Simulation summary

When the neutral point defect V_Te (next to 2 Ca and 4 La) in CaLa3Te4 (No. 65) (32-atom host supercell) is calculated with DFT-r2SCAN, the average DOS within approximately ±0.4 eV of the Fermi level is 0.630 states/eV per atom.
When the point defect Hg_Al (5-fold site) in Ca2Au4AgAl3 (No. 21) (1 out of 9) is calculated with OFR2, the average DOS within approximately ±0.4 eV of the Fermi level is 0.415 states/eV per atom.
When the point defect Ni_Pt in Mo6PtAg (No. 200) (1 out of 4) is calculated with BEEF-vdW, the average DOS within approximately ±0.4 eV of the Fermi level is 0.978 states/eV per atom.
When the point defect Al_Ga (site 1 of 3) in La2Au3ZnGa4 (No. 115) (1 out of 16) is calculated with DFT-HSE06, the average DOS within approximately ±0.4 eV of the Fermi level is 0.364 states/eV per atom.
When Mn3Fe3Sn2 (No. 6) is calculated with DFT-PBEsol, the average DOS within approximately ±0.4 eV of the Fermi level is 0.882 states/eV per atom, the spin polarization near EF is 15.68 %, the maximum site-projected spin moment is 2.015 μ_B and the ΔH_mix relative to Mn3Sn (P63/mmc) and Fe3Sn (P63/mmc) is -7.726 meV/atom.
When the point defect W_Nb (site 2 of 2) in HfNb2Mo3N6 (No. 149) (1 out of 6) is calculated with optB88-vdW, the average DOS within approximately ±0.4 eV of the Fermi level is 0.400 states/eV per atom.
We ran DFT-r2SCAN on the point defect Ir_Co (14-fold site) in Fe6Co3Pt2Ni (No. 99) (doped with 8.33% iridium) and found that its average DOS within approximately ±0.4 eV of the Fermi level is 0.650 states/eV per atom, its spin polarization near EF is -62.53 %, its net spin magnetic moment per cell is 101.6 μ_B and its maximum site-projected spin moment is 3.348 μ_B.
When TaSiTe (No. 129) is calculated with DFT (LDA), the average DOS within approximately ±0.4 eV of the Fermi level is 0.436 states/eV per atom.
We ran r²SCAN+SOC on the neutral point defect V_Mg (8-fold site) in Mg4Sc5Au (No. 123) (40-atom host supercell) and found that its average DOS within approximately ±0.4 eV of the Fermi level is 0.981 states/eV per atom.
When the neutral point defect Rh_Mg (next to 8 Mg and 2 Rh) in Mg9LaRh3 (No. 2) (26-atom host supercell) is calculated with rev-vdW-DF2, the average DOS within approximately ±0.4 eV of the Fermi level is 0.664 states/eV per atom.
When the point defect Bi_Sn in HfNi6Sn (No. 123) (1 out of 4) is calculated with DFT-HSE06 (remark: doubtful: the average over energy may be far from the value at the Fermi level itself, and can even change the other way), the average DOS within approximately ±0.4 eV of the Fermi level is 0.217 states/eV per atom.
When the point defect Co_Cr in chromium(III) nitride (No. 139) (1 out of 16) is calculated with HISS, the average DOS within approximately ±0.4 eV of the Fermi level is 0.000 states/eV per atom, the net spin magnetic moment per cell is 3 μ_B and the maximum site-projected spin moment is 2.592 μ_B.
We ran r²SCAN+SOC on Ba2Ti2O5 (P4/mmm) and found that its average DOS within approximately ±0.4 eV of the Fermi level is 0.372 states/eV per atom.
We ran DFT-HSE06 on ScCoPt2 (P4/mmm) and found that its average DOS within approximately ±0.4 eV of the Fermi level is 0.280 states/eV per atom, its spin polarization near EF is -48.12 % and its maximum site-projected spin moment is 2.305 μ_B.
When the point defect Ge_Ga in MgPd2Ga (No. 194) (1 out of 8) is calculated with AM05, the average DOS within approximately ±0.4 eV of the Fermi level is 0.392 states/eV per atom.
When the point defect Hf_Rh in CsCl-type RhIn (1 out of 16) is calculated with SG4, the average DOS within approximately ±0.4 eV of the Fermi level is 0.535 states/eV per atom.